Compound; Space group; Theory; Electronic density of states near the Fermi level (within about 0.4 eV) [states/eV per atom]
Mo6S8Sr; R-3, no. 148; AM05; 0.528